First-principles data

1. single niobium adatom on suspended monolayer SnS2 (1T polytype) without defects, as adsorbed: r²SCAN+rVV10 (remark: this method missed its lab check) normal distance to the central plane of the 2D layer 2.40 Å
2. single Pd atom on freestanding monolayer h-BN with a single B vacancy whose 3 rim atoms are exchanged for O, as adsorbed: r²SCAN+rVV10 (remark: this method missed its lab check) normal distance to the central plane of the 2D layer 2.08 Å
3. one Ni atom on free-standing graphene with a single C vacancy, at 4% biaxial tension, at the transition state for passing through: r²SCAN+rVV10 normal distance to the central plane of the 2D layer 0.00 Å, Bader charge of Ni 0.57 e, site-projected moment of Ni (Hirshfeld scheme) 0.21 μB, spin moment of the whole cell (N↑ − N↓) 0 μB, distance of closest approach between Ni and C atoms 1.75 Å, deformation energy, E_def, of the 2D sheet 0.47 eV
4. isolated K atom on a suspended pristine 1H-TaS2 monolayer, saddle-point geometry for through-sheet diffusion: rev-vdW-DF2 normal distance to the central plane of the 2D layer 0.45 Å, Bader charge of K 0.67 e, site-projected moment of K (Hirshfeld scheme) 0.00 μB, spin moment of the whole cell (N↑ − N↓) 0 μB, distance of closest approach between K and S atoms 2.65 Å, distance of closest approach between K and Ta atoms 3.10 Å